Q: What does DFT (r2SCAN) give for a (110) film of Pd8ZnIn2 (about 12 Å thick (on the ordered crystal's own axes), with Hg for the outermost In)?
A: The vacuum work function is 4.59 eV.

Q: What does evGW0@r2SCAN give for V substituting for Al in wurtzite AlN (space group P63mc) (1 in 36) (remark: doubtful)?
A: The theoretical maximum bandgap in the neighbourhood of the Fermi energy is 3.117 eV.
As measured, undoped AlN (wurtzite, P63mc) has a band gap of 6.2 eV (298 K).